{"formula": "NaLi₂TlTe₃", "sg": "P4/mmm, No. 123", "xc": "DFT (LDA)", "remark": "doubtful: it includes the strain energy of another functional's geometry", "mixing energy relative to Li₃TlTe₃ and Na₃TlTe₃ in the Pm3̄m structure [meV atom⁻¹]": 4.332}